Computed values

| Formula | Symmetry | System | Functional | Remark | Result |
|---|---|---|---|---|---|
| amorphous oxide of Ga and Zn in the atomic ratio 5:1 | - | O atom (bonded to 2 Ga and 1 Zn; 3.94 Å from the defect) at interstitial H (charge -1; as H on metal; nearest metals Ga at 1.6 Å, Zn at 1.9 Å, Ga at 3.0 Å, Ga at 3.2 Å and Ga at 3.2 Å) | r2SCAN meta-GGA | not checked against measurements; a learned potential made the glass; usually not the lowest form at this charge; without the cell's charged background, about 0.2 eV higher per unit of positive charge; with the core hole its sign may differ | O 1s BE shift (initial state only) vs. mean O BE of the defect-free film 0.16 eV; ΔEB(O 1s, initial state) with respect to the same site in the defect-free cell 0.03 eV |
| gaseous Hf(NMe2)3(O2CH) | - | name: tris(dimethylamido)(formato)hafnium | ωB97M-V without VV10//ωB97X-D3(BJ) | not checked against measurements | mean static electronic polarizability volume α′ 24.2 Å^3 |
| zinc sulfide (ZnS) | F4̄3m, No. 216 | in tension along [111], other stresses relaxed | r2SCAN meta-GGA | on a k-mesh that may miss the band edges | calculated band-gap energy at 12.5% tensile elongation 1.76 eV; calculated band-gap energy at 13.8% tensile elongation 1.72 eV; calculated band-gap energy at 15% tensile elongation 1.71 eV; calculated band-gap energy at 17.5% tensile elongation 1.85 eV |
| hydroxylated α-cristobalite SiO₂(101) (single silanols, 4.9 OH/nm²) | - | band of the torsion of OH bonded to Si (one mode per cell) at the reacting site after the step Hf-O-H* + TiCl4 → Hf-O-TiCl3* + HCl (earlier: HfCl4 binds at O-H and loses Cl as HCl, then H2O replaces the grafted group's Cl with OH, releasing HCl (three times)), 1.6 nm² cell | r2SCAN+rVV10 | such values missed their lab check in r2SCAN+rVV10; the product may have lower forms; less sure, as it couples to atoms that were held | harmonic vibrational frequency 517 1/cm |
| amorphous In-Ga-Zn-O (In:Ga:Zn = 1:3:2) | - | O atom (of a hydroxyl; neighbours Zn at 2.00 Å (which has 4 O), Ga at 2.14 Å (5 O), In at 2.46 Å (6 O); H at 0.970 Å; 0.97 Å from the defect) at interstitial H (charge -1; as a hydroxyl; nearest metals Zn at 2.7 Å, Ga at 2.7 Å, Ga at 2.9 Å, In at 2.9 Å and Ga at 3.2 Å) | r2SCAN meta-GGA | such values missed their lab check; a learned potential made the glass; metals trap two of the electrons, and in HSE06 such forms are almost never as stable as charge +1 | ¹⁷O quadrupolar coupling constant C_Q -6.41 MHz; EFG tensor asymmetry 0.30 |
| cadmium telluride (CdTe) | F4̄3m, No. 216 | in shear on (110) along [001], other stresses relaxed | r2SCAN meta-GGA | - | strain energy at 21% shear strain 103.3 meV per atom; strain energy at 24.5% shear strain 150.5 meV per atom; strain energy at 25.4% shear strain 169.8 meV per atom |
| bare Si0.5Ge0.5(100), with buckled dimers (p(2×2)) | - | surface Si atom (bonded to 2 Si and Ge, and to C of the adsorbate; 0.6 Å below the adsorbate-free surface's top heavy atom) beside intact adsorbed Ru(EtCp)2, coverage 0.82 per nm² | r2SCAN ΔSCF on r2SCAN+rVV10 geometries | its lab check passed, but had no case like this; one random arrangement of the alloy; partly dissociated, with a bond stretched by over 18% | Si 2p3/2 binding energy (referenced to the vacuum level of the adsorbate-free surface, calibrated to one measured line) 104.38 eV; ΔBE(Si 2p3/2) vs. the substrate peak 0.17 eV; Si 2p3/2 initial-state shift vs. the substrate line 0.04 eV; ΔBE_final(Si 2p3/2) vs. substrate peak 0.13 eV |
| 2H-aluminum nitride | - | Mo_Al defect, charge +2, spin 1/2, about Cs symmetry, nucleus: N with 1 Mo at 1.91 Å and 3 Al at 1.94 to 1.97 Å, 1.91 Å from the atom with the most spin, mean of 2 alike | DD-PBE0 on HSE06 geometries | - | ¹⁴N isotropic hyperfine coupling constant -1.66 MHz; axial part b of the ¹⁴N hyperfine interaction (A∥ = a_iso + 2b) 2.91 MHz; ¹⁴N nuclear quadrupole coupling constant -0.76 MHz; site spin magnetisation (Voronoi-cell integration) 0.044 electrons |
| the gas-phase dissociation Se(NHMe)(NEtMe)⁻ (in loosely held pieces) → Se(NHMe) + NEtMe⁻ | - | - | ωB97M-V//ωB97X-D3(BJ) | not checked against measurements; the ion is at best metastable | E_diss at 0 K 1.11 eV |
| SiO₂ on (11̄00) GaN | - | O atom (bonded to 1 H at 0.97 Å, 1 Si at 1.67 Å and 1 Ga at 2.05 Å; bonded to the added H; 1.0 Å into the amorphous SiO2 from the interface) at an N vacancy with added 2 H (charge +3; 0.3 Å into the amorphous SiO2 from the interface) in a stack | HSE06 ΔSCF | atoms' shifts narrowly missed their lab check; one small model of the interface; atoms move off their sites; the passivant doesn't stay bonded at the defect; a lower structure may be missing | EB(O 1s, with defect) − EB(O 1s, same atom without defect) 4.60 eV |
| diffusion of the pair of substitutional Sn and a vacancy on Si sites along the (110) twin boundary in MnP-type NiSi | - | - | RPBE | not checked against measurements | segregation energy relative to the same defect in bulk NiSi (negative = favourable) -0.98 eV |
| single Se atom on free-standing monolayer h-BN with a four-atom hole (one N and its three neighbours) whose 6 edge atoms are each terminated by one H | - | - | rev-vdW-DF2 on r2SCAN+rVV10 geometries | barely checked against measurements | adsorption energy at the most favorable site (isolated-atom reference, positive if exothermic) 0.92 eV; energy of the deepest site relative to adsorption on the pristine sheet -0.25 eV |
| zincblende aluminum arsenide | F4̄3m, No. 216 | In interstitial migration, path: the lowest for long-range travel, charge +1 | HSE06 hybrid DFT | not checked against measurements | migration energy 0.60 eV |
| monoclinic hafnium oxide | - | Sc_Hf–Hᵢ, charge +1, spin 1/2, about C1 symmetry, nucleus: Sc with 7 O at 2.10 to 2.27 Å and 1 H at 2.27 Å, part of the defect, 2.27 Å from the atom with the most spin | PBEsol on HSE06 geometries | not checked against measurements | CQ(⁴⁵Sc) 9.77 MHz |
| (001) face of silicon (2×1 structure, rest of the surface covered with Cl) | - | band of the Si-Cl stretch of Cl bonded to Si (one mode per cell) at the reacting site after the step SiHCl3(g) → SiHCl2* + Cl* (at the two atoms of one dimer (bare Si and bare Si)), 2.4 nm² cell | DFT (PBEsol) | the product may have lower forms | average length of the stretching bonds 2.068 Å |
| diamond (carbon) | - | Cr_C defect, charge -1, 1 unpaired electron, no free-carrier scattering, 1e20 defects/cm³ | HSE06 (partly with r2SCAN force constants) + T-matrix and Boltzmann transport | the same calculation in r2SCAN missed its lab check on dopants that give free carriers; leaves out scattering by the defect's spin or reorientation; rough, as its electronic state depends on the k-points | κ_lat at 300 K with the defects modeled as pure mass disorder 778 W m-1 K-1; lattice thermal conductivity at 300 K with defect scattering from force-constant changes only 915 W m-1 K-1 |